Simulation summary

transition-state theory on HSE06-D3(BJ)//r2SCAN+rVV10 run on amorphous MoO₃ with an OH density of 4.1 nm⁻², as a model of native Mo oxide, reaction Mo(MeCp)(CO)2(NO) → Mo(CO)2(NO)* + MeCp* (Mo(MeCp)(CO)2(NO) = dicarbonyl(methylcyclopentadienyl)(nitrosyl)molybdenum), 1.46 nm² slab cell, gas phase at 10 Pa (remark: r2SCAN+rVV10 missed its lab check on sticking probabilities; a lower path may exist; a structure isn't fully relaxed; one patch of a glass that a learned potential made; the saddle may be that of another motion; with estimated vibrations) finished: log10 of the rate constant of the reaction from the adsorbed state in s⁻¹ (250 °C) = -10.7
transition-state theory on rev-vdW-DF2//r2SCAN+rVV10 run on bare TiN(100), reaction RuO4 → RuO3* + O* at a full inhibitor layer of 1-hexyne (bound by BuCCH → C6H9* + ½ H2; 5.6 per nm²), 1.78 nm² cell, gas at 10 Pa (remark: not checked against measurements; a surface atom is drawn up, over an unknown barrier; from a constrained structure, not a true saddle; its electronic state is in doubt; the adsorbed precursor is ionized, so this holds only at about one per cell; the inhibitors move aside, over an unknown barrier; the top may be a constrained point on the way into the layer; the top of the way in, as none of the reaction's own was located; with estimated vibrations) finished: log10 of the rate constant of the reaction from the adsorbed state in s⁻¹ (250 °C) = 8.3
transition-state theory on HSE06-D3(BJ)//r2SCAN+rVV10 run on OH-terminated amorphous HfO₂ (6.7 OH nm⁻²), reaction [C7H7N]H* + Hf(NMe2)4 → [C7H7N]Hf(NMe2)3* + HNMe2 (Hf(NMe2)4 = tetrakis(dimethylamido)hafnium) at a full inhibitor layer of p-toluidine (bound by toluidine + OH* → C7H8N* + H2O; 4.2 per nm²), 1.19 nm² slab cell, gas phase at 10 Pa (remark: not checked against measurements; from a constrained structure, not a true saddle; one patch of a glass that a learned potential made; with estimated vibrations) finished: log10 of the rate constant of the reaction from the adsorbed state in s⁻¹ (250 °C) = -39.5
transition-state theory on HSE06-D3(BJ)//r2SCAN+rVV10 run on OH-terminated amorphous SiO₂ (4.1 OH nm⁻²), reaction RuCpEt(CO)2 → Ru(C5H5)Et(CO)* + CO (RuCpEt(CO)2 = dicarbonyl(cyclopentadienyl)(ethyl)ruthenium) at a full inhibitor layer of bis(dimethylamino)dimethylsilane (bound by SiMe2(NMe2)2 + H* → SiC4H12N* + C2H7N; 2.1 per nm²), 1.45 nm² slab cell, gas phase at 10 Pa (remark: not checked against measurements; from a constrained structure, not a true saddle; one patch of a glass that a learned potential made; the slab has a lower form; with estimated vibrations) finished: log10 of the rate constant of the reaction from the adsorbed state in s⁻¹ (250 °C) = -14.1
transition-state theory on HSE06-D3(BJ)//r2SCAN+rVV10 run on amorphous Al2O3 with 7.2 OH per nm², reaction MoF6 → MoF5* + F* at a full inhibitor layer of (dimethylamino)trimethylsilane (bound by SiMe3(NMe2) + H* → SiC3H9* + C2H7N; 2.7 per nm²), 1.11 nm² cell, gas at 10 Pa (remark: not checked against measurements; one patch of a glass that a learned potential made; the slab has a lower form; with estimated vibrations) finished: log10 of the rate constant of the reaction from the adsorbed state in s⁻¹ (400 °C) = -7.5
transition-state theory on rev-vdW-DF2//r2SCAN+rVV10 run on Si(100)-2×1 fully covered by H–Si–Si–NH₂ dimers with the same orientation along the row, reaction Si-H* + MoOCl4 → Si-(MoOCl4·H)*, 1.18 nm² slab cell, gas phase at 10 Pa (remark: this method missed its lab check on sticking probabilities; an electron probably moves on adsorption; with estimated vibrations) finished: log10 of the rate constant of the reaction from the adsorbed state in s⁻¹ (250 °C) = 2.5
transition-state theory on optB88-vdW//r2SCAN+rVV10 run on amorphous Si₃N₄ with surface densities of 4.3 NH₂ and 4.3 NH per nm², reaction N-H* + Hf(NMe2)4 → N-Hf(NMe2)3* + HNMe2 (Hf(NMe2)4 = tetrakis(dimethylamido)hafnium) at a full inhibitor layer of 1,2-ethanedithiol (bound by ethanedithiol + NH2* → C2H5S2* + NH3; 3.4 per nm²), less one molecule per cell,, 1.16 nm² slab cell, gas phase at 10 Pa (remark: not checked against measurements; its edge-sharing tetrahedra may be unusually reactive; one patch of a glass that a learned potential made; the reference layer relaxed to a lower form; the slab has a lower form; with estimated vibrations) finished: log10 of the rate constant of the reaction from the adsorbed state in s⁻¹ (250 °C) = -10.1
transition-state theory on rev-vdW-DF2//r2SCAN+rVV10 run on clean tungsten (110) surface, reaction [C5H4N]* + Ru(tmm)(CO)3 → [C5H4N]Ru(tmm)(CO)2* + CO (Ru(tmm)(CO)3 = tricarbonyl(trimethylenemethane)ruthenium) at a full inhibitor layer of pyridine (bound by pyridine → C5H4N* + ½ H2; 4.7 per nm²), less one molecule per cell,, 1.48 nm² slab cell, gas phase at 10 Pa (remark: not checked against measurements; a structure isn't fully relaxed; an upper limit; from a constrained structure, not a true saddle; the true top may be higher; with estimated vibrations) finished: log10 of the rate constant of the reaction from the adsorbed state in s⁻¹ (250 °C) = -0.2
transition-state theory on optB88-vdW//r2SCAN+rVV10 run on clean cobalt (0001) surface, reaction [C2H5O]* + MoCl5 → Cl* + [C2H5O]MoCl4* at a full inhibitor layer of ethanol (bound by EtOH → C2H5O* + ½ H2; 5.4 per nm²), 1.47 nm² slab cell, gas phase at 10 Pa (remark: not checked against measurements; from a constrained structure, not a true saddle; its electronic state is in doubt; the adsorbed precursor is ionized, so this holds only at about one per cell; the rate leaves out the wait in a deeper state, so may be far too fast; the top may be a constrained point on the way into the layer; with estimated vibrations) finished: log10 of the rate constant of the reaction from the adsorbed state in s⁻¹ (400 °C) = 8.0
transition-state theory on rev-vdW-DF2//r2SCAN+rVV10 run on clean molybdenum (110) surface, reaction Ta(NtBu)(NMe2)3 → Ta(NtBu)(NMe2)2* + NMe2* (Ta(NtBu)(NMe2)3 = (tert-butylimido)tris(dimethylamido)tantalum) at a full inhibitor layer of (dimethylamino)trimethylsilane (bound by SiMe3(NMe2) → SiC5H14N* + ½ H2; 2.0 per nm²), 1.54 nm² slab cell, gas phase at 10 Pa (remark: not checked against measurements; from a constrained structure, not a true saddle; the inhibitors move aside, over an unknown barrier; with estimated vibrations) finished: log10 of the rate constant of the reaction from the adsorbed state in s⁻¹ (250 °C) = -7.9
transition-state theory on optB88-vdW//r2SCAN+rVV10 run on clean copper (111) surface, reaction Hf(OiPr)4 → C12H27HfO4* + H* (by C-H scission; Hf(OiPr)4 = tetraisopropoxohafnium) at a full inhibitor layer of acetylacetone (enol) (bound by Hacac → C5H7O2* + ½ H2; 2.7 per nm²), 1.48 nm² slab cell, gas phase at 10 Pa (remark: not checked against measurements; an unconfirmed saddle; the inhibitors move aside, over an unknown barrier; with estimated vibrations) finished: log10 of the rate constant of the reaction from the adsorbed state in s⁻¹ (250 °C) = 4.8
transition-state theory on rev-vdW-DF2//r2SCAN+rVV10 run on bare W-terminated WC(0001), reaction Mo(CO)6 → Mo(CO)5* + CO*, 0.88 nm² slab cell, gas phase at 10 Pa (remark: this method missed its lab check on sticking probabilities; a lower path may exist; with estimated vibrations) finished: log10 of the rate constant of the reaction from the adsorbed state in s⁻¹ (250 °C) = -29.3
transition-state theory on optB88-vdW//r2SCAN+rVV10 run on amorphous Si₂N₂O with surface coverages of 1.7 nm⁻² for NH₂, 3.4 nm⁻² for OH and 3.4 nm⁻² for NH, reaction N-H* + Hf(NMe2)4 → N-Hf(NMe2)3* + HNMe2 (Hf(NMe2)4 = tetrakis(dimethylamido)hafnium) at a full inhibitor layer of (dimethylamino)trimethylsilane (bound by SiMe3(NMe2) + H* → SiC3H9* + C2H7N; 2.5 per nm²), less one molecule per cell,, 1.18 nm² slab cell, gas phase at 10 Pa (remark: not checked against measurements; its edge-sharing tetrahedra may be unusually reactive; one patch of a glass that a learned potential made; the slab has a lower form; with estimated vibrations) finished: log10 of the rate constant of the reaction from the adsorbed state in s⁻¹ (250 °C) = -8.6
transition-state theory on HSE06-D3(BJ)//r2SCAN+rVV10 run on hydroxylated (0001) surface of hexagonal La₂O₃ with 10.0 OH groups per nm², reaction Ru(tmm)(CO)3 → Ru(tmm)(CO)2* + CO (Ru(tmm)(CO)3 = tricarbonyl(trimethylenemethane)ruthenium) at a full inhibitor layer of butanethiol (bound by BuSH + OH* → C4H9S* + H2O; 5.8 per nm²), 1.20 nm² slab cell, gas phase at 10 Pa (remark: not checked against measurements; from a constrained structure, not a true saddle; the slab has a lower form; the surface has many forms, and lower ones may exist; with estimated vibrations) finished: log10 of the rate constant of the reaction from the adsorbed state in s⁻¹ (250 °C) = -67.2
transition-state theory on optB88-vdW//r2SCAN+rVV10 run on Si₀.₅Ge₀.₅(100)-2×1 surface with one chlorine atom bonded to each end of every dimer, reaction SiH3Cl → SiH3* + Cl* (opening one of the surface's Si-Ge bonds), 1.22 nm² slab cell, gas phase at 10 Pa (remark: r2SCAN+rVV10 missed its lab check on sticking probabilities; a lower path may exist; one random arrangement of the alloy; with estimated vibrations) finished: log10 of the rate constant of the reaction from the adsorbed state in s⁻¹ (250 °C) = -10.8
transition-state theory on optB88-vdW//r2SCAN+rVV10 run on wurtzite CoO(0001) with 5.7 bridging OH per nm² (a model of cobalt's native oxide), reaction O-H* + Mo(cht)(CO)3 → O-Mo(CO)3(cht·H)* (Mo(cht)(CO)3 = tricarbonyl(cycloheptatriene)molybdenum), 1.40 nm² cell, gas at 10 Pa (remark: r2SCAN+rVV10 missed its lab check on sticking probabilities; includes a rearrangement of the surface; the adsorbed molecule has a nearly broken bond; this method nearly closes the oxide's gap; with estimated vibrations) finished: log10 of the rate constant of the reaction from the adsorbed state in s⁻¹ (250 °C) = -1.4
transition-state theory on r2SCAN+rVV10 run on clean ruthenium (0001) surface, reaction Hf(OtBu)4 → Hf(OtBu)3* + OtBu* (Hf(OtBu)4 = tetrakis(tert-butoxo)hafnium) at a full inhibitor layer of (dimethylamino)trimethylsilane (bound by SiMe3(NMe2) → SiC5H14N* + ½ H2; 1.9 per nm²), 1.57 nm² slab cell, gas phase at 10 Pa (remark: not checked against measurements; from a constrained structure, not a true saddle; the inhibitors move aside, over an unknown barrier; with estimated vibrations) finished: log10 of the rate constant of the reaction from the adsorbed state in s⁻¹ (250 °C) = -18.5
transition-state theory on ωB97M-V//r2SCAN+rVV10 run on OH-terminated amorphous Ta₂O₅ (4.7 OH nm⁻²), reaction O-H* + SiMe3(NMe2) → O-SiMe3* + HNMe2 (SiMe3(NMe2) = (dimethylamino)trimethylsilane), 1.27 nm² slab cell, gas phase at 10 Pa (remark: r2SCAN+rVV10 missed its lab check on sticking probabilities; a lower path may exist; one patch of a glass that a learned potential made; the slab has a lower form) finished: log10 of the rate constant of the reaction from the adsorbed state in s⁻¹ (250 °C) = 5.7, log10 of the reverse rate constant in s⁻¹ (250 °C) = 1.6, log10 of the reaction probability per collision (250 °C) = -1.4
transition-state theory on rev-vdW-DF2//r2SCAN+rVV10 run on bare TaN(100), cubic phase, distorted, reaction Hf(NMe2)4 → Hf(NMe2)3* + NMe2* (Hf(NMe2)4 = tetrakis(dimethylamido)hafnium) at a full inhibitor layer of 3-hexyne (bound by hexyne → C6H9* + ½ H2; 3.2 per nm²), less one molecule per cell,, 1.54 nm² slab cell, gas phase at 10 Pa (remark: not checked against measurements; from a constrained structure, not a true saddle; its electronic state is in doubt; the ideal slab's distortion is peculiar to this cell; with estimated vibrations) finished: log10 of the rate constant of the reaction from the adsorbed state in s⁻¹ (250 °C) = -6.6